Computed values

We ran RPBE on N diffusion along the Σ11 (332)[1-10] symmetric tilt grain boundary in bcc Mo (remark: the same calculation in r2SCAN missed its lab check) and found that its interstitial N migration energy along [1-10] is 1.90 eV and its interstitial N migration energy along [11-3] is 1.36 eV.